Calculated properties

Pd4Ni (I4/mmm), -1% uniaxial strain along [110]
functional: MACE-MPA-0 (machine-learned potential)
cell volume per atom: 15 A^3/atom

AgCuSb (F-43m), -4.5% biaxial strain parallel to (001)
functional: HSE
calculated band gap: 0.0 eV